Simulation summary

HSE06 gives ScBiS3 (space group R3c) a computed minimum direct band gap of 2.46 eV. r²SCAN predicts that GaCd2CuTe4 (space group I-42m) has a calculated density of 5.80 g cm⁻³, an E_hull (compound itself excluded from the hull) of 25 meV/atom and an atomization energy per atom of 2.68 eV/atom.